amorphous InGaZnO4 (cooled at 270 K/ps), O atom (bonded to 1 In, 1 Ga and 1 Zn at 1.82 to 2.24 Å), defect-free, quenched sample 7 / LAK on r²SCAN geometries (remark: such values missed their lab check; a learned potential made the glass) / NQCC C_Q for ¹⁷O: 5.31 MHz
amorphous In-Ga oxide (In:Ga = 1:5), O atom (bonded to 3 Ga at 1.84 to 2.00 Å), defect-free, quenched sample 1 / HSE06 on r²SCAN geometries (remark: such values missed their lab check; a learned potential made the glass) / NQCC C_Q for ¹⁷O: 4.39 MHz
amorphous phase of In-Ga-Zn-O with 2:1:1 cation stoichiometry, O atom (neighbours Ga at 1.83 Å (which has 3 O), Zn at 1.93 Å (4 O), Zn at 1.99 Å (5 O); 2.6 Å from the defect) at an O vacancy holding one H (charge -1; as H on metal; the missing O was bonded to 2 In and 1 Ga; nearest metals In at 1.9 Å, Ga at 2.1 Å, In at 2.3 Å, Zn at 2.7 Å and Zn at 3.2 Å) / DFT (r2SCAN) (remark: such values missed their lab check; a learned potential made the glass; it may ionize in a larger cell; metals trap two of the electrons, and in HSE06 such forms are almost never as stable as charge +1; the sign means little, as η is near 1) / NQCC C_Q for ¹⁷O: 3.60 MHz / η (EFG): 0.95
amorphous phase of In-Ga-Zn-O with 3:1:1 cation stoichiometry, O atom (bonded to 4 In; 2.68 Å from the defect) at an O vacancy holding one H (charge +1; as H on metal; the missing O was bonded to 1 In and 3 Zn; nearest metals Zn at 2.0 Å, Zn at 2.1 Å, Zn at 2.4 Å, In at 2.5 Å and In at 3.0 Å) / DFT (r2SCAN) (remark: such values missed their lab check; a learned potential made the glass) / NQCC C_Q for ¹⁷O: -2.30 MHz / η (EFG): 0.35
amorphous phase of In-Ga-Zn-O with 2:2:1 cation stoichiometry, O atom (bonded to 2 Ga and 1 Zn; 2.71 Å from the defect) at interstitial H (charge -1; as H on metal; nearest metals In at 1.7 Å, Ga at 2.5 Å, Ga at 2.6 Å, Ga at 3.3 Å and Ga at 3.3 Å) / DFT (r2SCAN) (remark: such values missed their lab check; a learned potential made the glass; the structure isn't a minimum in HSE06; usually not the lowest form at this charge) / NQCC C_Q for ¹⁷O: 5.05 MHz / η (EFG): 0.29
amorphous phase of In-Ga-Zn-O with 5:1:3 cation stoichiometry, O atom (bonded to 3 In and 1 Zn; to 2 In and 1 Zn without the defect; 3.39 Å from the defect) at interstitial H (charge -1; as a hydroxyl; nearest metals Ga at 2.4 Å, Ga at 2.6 Å, Zn at 2.6 Å, In at 2.7 Å and In at 2.8 Å) / LAK on r²SCAN geometries (remark: such values missed their lab check; a learned potential made the glass; it may ionize in a larger cell; metals trap two of the electrons, and in HSE06 such forms are almost never as stable as charge +1; includes a lasting rearrangement of the glass) / NQCC C_Q for ¹⁷O: -2.24 MHz
amorphous phase of In-Ga-Zn-O with 1:3:6 cation stoichiometry, O atom (bonded to 2 Ga and 2 Zn at 1.99 to 2.05 Å), defect-free, quenched sample 4 / LAK on r²SCAN geometries (remark: such values missed their lab check; a learned potential made the glass) / NQCC C_Q for ¹⁷O: 3.38 MHz
amorphous InZnO_x (In/Zn = 1/1), O atom (bonded to 3 In and 1 Zn; 3.42 Å from the defect) at interstitial H (charge -1; as a hydroxyl; nearest metals Zn at 2.4 Å, Zn at 2.5 Å, In at 2.5 Å, In at 2.6 Å and In at 2.7 Å) / DFT (r2SCAN) (remark: such values missed their lab check; a learned potential made the glass; it may ionize in a larger cell; metals trap two of the electrons, and in HSE06 such forms are almost never as stable as charge +1; includes a lasting rearrangement of the glass) / NQCC C_Q for ¹⁷O: 3.46 MHz / η (EFG): 0.66
amorphous phase of In-Ga-Zn-O with 1:3:2 cation stoichiometry, O atom (neighbours Ga at 1.82 Å (which has 4 O), Zn at 1.87 Å (4 O), Ga at 1.88 Å (3 O); 3.06 Å from the defect) at an O vacancy (charge 0; the missing O was bonded to 3 Ga; nearest metals Ga at 1.4 Å, Ga at 1.7 Å, Ga at 1.9 Å, Zn at 3.5 Å and Zn at 3.5 Å) / LAK on r²SCAN geometries (remark: such values missed their lab check; a learned potential made the glass) / NQCC C_Q for ¹⁷O: 4.04 MHz / η (EFG): 0.32
amorphous InGaO_x (In/Ga = 1/1), O atom (bonded to 3 In; 3.18 Å from the defect) at an O vacancy (charge +2; the missing O was bonded to 2 In and 1 Ga; nearest metals In at 2.1 Å, In at 2.4 Å, Ga at 2.6 Å, Ga at 3.6 Å and In at 3.7 Å) / LAK on r²SCAN geometries (remark: such values missed their lab check; a learned potential made the glass; includes a lasting rearrangement of the glass) / NQCC C_Q for ¹⁷O: 4.48 MHz
amorphous InZnO_x (In/Zn = 2/1), O atom (bonded to 3 In and 1 Zn; 3.92 Å from the defect) at an O vacancy holding one H (charge -1; as H on metal; the missing O was bonded to 3 In; nearest metals In at 2.0 Å, In at 2.0 Å, In at 2.2 Å, In at 3.3 Å and In at 3.8 Å) / DFT (r2SCAN) (remark: such values missed their lab check; a learned potential made the glass; the structure isn't a minimum in HSE06; it may ionize in a larger cell; metals trap two of the electrons, and in HSE06 such forms are almost never as stable as charge +1; includes a lasting rearrangement of the glass) / NQCC C_Q for ¹⁷O: -3.17 MHz / η (EFG): 0.49
amorphous Ga2O3, O atom (bonded to 3 Ga; 2.42 Å from the defect) at interstitial H (charge +1; as a hydroxyl; nearest metals Ga at 2.5 Å, Ga at 2.6 Å, Ga at 2.9 Å, Ga at 3.0 Å and Ga at 3.3 Å) / LAK on r²SCAN geometries (remark: such values missed their lab check; a learned potential made the glass) / NQCC C_Q for ¹⁷O: 4.86 MHz
amorphous phase of In-Ga-Zn-O with 2:1:2 cation stoichiometry, O atom (bonded to 1 In and 3 Zn; 3.34 Å from the defect) at an O vacancy holding one H (charge +1; as H on metal; the missing O was bonded to 2 In and 2 Zn; nearest metals Zn at 1.8 Å, Zn at 1.9 Å, In at 2.2 Å, In at 2.6 Å and Ga at 3.4 Å) / HSE06 on r²SCAN geometries (remark: such values missed their lab check; a learned potential made the glass; the sign means little, as η is near 1) / NQCC C_Q for ¹⁷O: -2.02 MHz
amorphous phase of In-Ga-Zn-O with 5:1:6 cation stoichiometry, O atom (bonded to 1 In and 3 Zn at 1.96 to 2.10 Å), defect-free, quenched sample 1 / HSE06 on r²SCAN geometries (remark: such values missed their lab check; a learned potential made the glass) / NQCC C_Q for ¹⁷O: 4.26 MHz